Ga1 Ru4 Sc2 Zn1 [P4/mmm]; WC; density of states N(E) averaged over approximately E_F ± 0.2 eV 1.123 states/eV per atom
C2 Ta2 V1 [R3̄m]; r2SCAN+D3(BJ); density of states N(E) averaged over approximately E_F ± 0.2 eV 0.358 states/eV per atom
Al3 Ir2 Ni1 Ti3 [P6̄2m]; LDA; density of states N(E) averaged over approximately E_F ± 0.2 eV 0.398 states/eV per atom
Al1 Mo2 [P3̄m1]; LDA; density of states N(E) averaged over approximately E_F ± 0.2 eV 0.497 states/eV per atom; average electron speed at the Fermi level 5.912 10⁵ m/s; ħω_p (directional average) 5.815 eV; bare in-plane plasma frequency ω_p,ab 6.129 eV; ω_p ∥ c 5.131 eV; ρ_0λ averaged over transport directions 9.698 10⁻¹⁶ Ω m²
nickel(II) telluride [R3m]; optB88-vdW; density of states N(E) averaged over approximately E_F ± 0.2 eV 0.587 states/eV per atom
Au2 Sb1 Si1 [R3m]; WC; density of states N(E) averaged over approximately E_F ± 0.2 eV 0.451 states/eV per atom; average electron speed at the Fermi level 8.561 10⁵ m/s
Nb2 Rh1 V1 [P4/mmm], +1.5% equibiaxial strain in (001); SG4; density of states N(E) averaged over approximately E_F ± 0.2 eV 0.896 states/eV per atom; average electron speed at the Fermi level 3.004 10⁵ m/s; E_strain 6.423 meV/atom; average in-plane stress (σ_xx + σ_yy)/2 (tensile > 0) 4.555 GPa
Ni1 W1 Zr2 [P4/mmm]; r2SCAN; density of states N(E) averaged over approximately E_F ± 0.2 eV 0.823 states/eV per atom; average electron speed at the Fermi level 3.871 10⁵ m/s